## bilayer of GaSe-type Ga2SSe (Se-Ga-Ga-S from the bottom) on HfS2 in AbC CaaC stacking, sites lettered from the bottom, anions in capitals, strained to a common lattice
rev-vdW-DF2 results
remark: not checked against measurements; sensitive to the choice of valence shells
energy relative to AbC AbbA stacking: 67.45 meV per unit cell
interlayer spacing between the facing atomic planes: 3.649 Å